Simulation summary

[LAK] CdMgSSe (space group Pmm2): computed band gap = 2.57 eV
[GW (G0W0 from PBE)] indium gallium aluminum phosphide (In2GaAlP4) (space group P-4m2), +1% biaxial strain in the (001) plane: computed smallest direct gap = 1.918 eV